intermetallic Fe<sub>3</sub>Ir<sub>5</sub> [Cmmm, no. 65], (221) face by DFT (r2SCAN) (remark: on (221), C nearest to Ir, O to Fe) → r2SCAN activation energy for CO<sub>2</sub> dissociation from the gas phase 0.062 eV
MnP-type RhSi, (011) face by DFT (r2SCAN) (remark: on (011), nearest to Si) → r2SCAN activation energy for CO<sub>2</sub> dissociation from the gas phase 0.24 eV
intermetallic Er<sub>3</sub>NiSn<sub>2</sub> [Pnma, no. 62], (101) face by DFT (r2SCAN) (remark: on (101), with the saddle 3.49 eV below the gas) → r2SCAN activation energy for CO<sub>2</sub> dissociation from the gas phase 0.00 eV